compound  system  method  remark  ΔBE(Zn 2p3/2) vs. the substrate peak [eV]
wurtzite (B4) ZnO with a bare (10-10) surface  surface Zn atom (bonded to 3 O, and to Cl of the adsorbate; 0.1 Å above the adsorbate-free surface's top heavy atom) beside reacted SiMe3Cl (split into C3H9Si (on O) and Cl (on Zn)), coverage = 0.75/nm2  HSE06 ΔSCF on r2SCAN+rVV10 geometries  its lab check passed, but had no case like this; other products may be lower  1.06